DFT results

Calculations on the Ga_Si–Sn_Si complex in Si (net spin 0 μB at charge +1 and 1 μB at charge 0) with HISS (remark: one charge would lose its carrier to a band; such barriers missed their lab check, and real ones can be far lower) yield a ΔE_b for hole capture, q = 0 (classical, from potential energy curves along the configuration coordinate) of 0.08 eV and a Marcus barrier for valence-band hole capture by the 0 charge state of 0.08 eV. With PBE0-D3(BJ)//ωB97X-D3(BJ), we obtain for RhCl₃ + GeH₂ → Rh(GeH₂Cl)Cl₂ (insertion, gas phase) (remark: the same calculation in ωB97M-V missed its lab check on transition metals' reaction enthalpies; a ground state's spin is unsure) a Δ_rH(298 K) of -340.9 kJ mol⁻¹.